DFT results

Ba2SrTi3O9 (Pmm2), uniaxial strain ∥ [010]: -1% / MACE-MPA-0 (machine-learned potential) / frequency of the lowest Γ-point optical mode (negative values denote imaginary frequencies) -130.0 cm^-1
cesium peroxide (CsO) (Immm) / PBEsol / frequency of the lowest Γ-point optical mode (negative values denote imaginary frequencies) 69.68 cm^-1 / orientationally averaged electronic relative permittivity εr,∞ 3.289 / direction-averaged n(0) 1.814
NbTiGa6 (C2/m) / PET-MAD-S 1.6 (machine-learned potential) / frequency of the lowest Γ-point optical mode (negative values denote imaginary frequencies) 77.17 cm^-1
anti-NiAs-type niobium mononitride, biaxial ε∥ = -1%, (0001) plane / PBE / frequency of the lowest Γ-point optical mode (negative values denote imaginary frequencies) 172.8 cm^-1
WMoCo5Ir (Amm2) / PET-OMat-S (machine-learned potential) / frequency of the lowest Γ-point optical mode (negative values denote imaginary frequencies) 112.1 cm^-1
NaAg2BiS4 (I-42m) / SevenNet-l3i5 (machine-learned potential) / frequency of the lowest Γ-point optical mode (negative values denote imaginary frequencies) 14.32 cm^-1
antifluorite dimagnesium carbide, uniaxial strain ∥ [001]: -3.6% / PBEsol / frequency of the lowest Γ-point optical mode (negative values denote imaginary frequencies) 371.2 cm^-1 / orientationally averaged electronic relative permittivity εr,∞ 8.535 / direction-averaged n(0) 2.921
double perovskite K2AgSbCl6, at 4 GPa / PET-OMat-S (machine-learned potential) / frequency of the lowest Γ-point optical mode (negative values denote imaginary frequencies) -78.06 cm^-1
In2GaP3 (P3m1) / PET-OMat-S (machine-learned potential) / frequency of the lowest Γ-point optical mode (negative values denote imaginary frequencies) 49.50 cm^-1
cubic indium(III) phosphide (F-43m), uniaxial strain ∥ [110]: -2.25% / Vashishta (force field) / frequency of the lowest Γ-point optical mode (negative values denote imaginary frequencies) 324.3 cm^-1
GaAlPSb (Pmm2), +1% biaxial strain in the (010) plane / r2SCAN / frequency of the lowest Γ-point optical mode (negative values denote imaginary frequencies) 84.68 cm^-1
CdI2-type platinum diselenide / optB88-vdW / frequency of the lowest Γ-point optical mode (negative values denote imaginary frequencies) 159.8 cm^-1
Sn2Ge3SiN8 (Cm), biaxial ε∥ = +1%, (001) plane / PET-OMAD-S (machine-learned potential) / frequency of the lowest Γ-point optical mode (negative values denote imaginary frequencies) 123.0 cm^-1
copper indium diselenide (CuInSe2) (P3m1), biaxial ε∥ = +1%, (0001) plane / PBEsol / frequency of the lowest Γ-point optical mode (negative values denote imaginary frequencies) 29.99 cm^-1
ordered Nb0.5Ta0.5C (R-3m), fixed HfTaC2 cell / PBEsol / frequency of the lowest Γ-point optical mode (negative values denote imaginary frequencies) 80.38 cm^-1
PbSnP2 (P3m1) / PET-OMAD-S+D3(BJ) (machine-learned potential) / frequency of the lowest Γ-point optical mode (negative values denote imaginary frequencies) 27.33 cm^-1
TaPtTe4 (C2/m) / rev-vdW-DF2 / frequency of the lowest Γ-point optical mode (negative values denote imaginary frequencies) -55.54 cm^-1
ZrS2, sheet, +1.5% biaxial strain in its plane / GFN1-xTB (tight binding) / frequency of the lowest Γ-point optical mode (negative values denote imaginary frequencies) 102.7 cm^-1
Hg2SSe (P3m1) / Stillinger-Weber (force field) / frequency of the lowest Γ-point optical mode (negative values denote imaginary frequencies) 18.18 cm^-1
Na2LiF3 (P-3m1), biaxial ε∥ = +1%, (0001) plane / PET-OMAD-S (machine-learned potential) / frequency of the lowest Γ-point optical mode (negative values denote imaginary frequencies) 116.5 cm^-1
In3NAs2 (I-4m2) / r2SCAN / frequency of the lowest Γ-point optical mode (negative values denote imaginary frequencies) 45.32 cm^-1
MgSiNSb (P3m1), uniaxial strain ∥ [0001]: +2% / SevenNet-0+D3(BJ) (machine-learned potential) (remark: doubtful: it relaxed to a cell whose proportions differ from the given one's by over 8%) / frequency of the lowest Γ-point optical mode (negative values denote imaginary frequencies) 93.83 cm^-1
Al2NP (R3m), uniaxial strain ∥ [0001]: -0.75% / PET-OMat-S+D3(BJ) (machine-learned potential) / frequency of the lowest Γ-point optical mode (negative values denote imaginary frequencies) 154.6 cm^-1
Mo2Co (Fm-3m) / SevenNet-l3i5 (machine-learned potential) (remark: not the ground state) / frequency of the lowest Γ-point optical mode (negative values denote imaginary frequencies) 86.03 cm^-1